First-principles data

At the r²SCAN+U level, FeVF6 (R-3) shows an electron density of states mass of 2.0 m_e, an effective density of conduction states at 300 K of 7.2e+19 per cm³, a distance to the next conduction band of its spin of 0.24 eV, a distance to the conduction bottom of the other spin of 1.89 eV, a hole mass of 7.7 m_e and a hole density of states mass of 15 m_e.
According to r2SCAN meta-GGA, ScRh2B3 (Cmcm) has a plasma frequency of 3.56 eV, a rms Fermi velocity of 4.46 ×10⁵ m/s, a resistivity times mean free path of 18.3 ×10⁻¹⁶ Ω m², a lowest plasma frequency of 1.74 eV, a highest plasma frequency of 5.14 eV and a resistivity times mean free path along best axis of 9.43 ×10⁻¹⁶ Ω m².
At the r2SCAN meta-GGA level, Hf3Pd4In (P4/mmm) shows a computed band gap of 0.00 eV.
At the r²SCAN+U level, NiTi4(PO4)6 (R-3) shows a mean electron effective mass of 23.00 electron masses.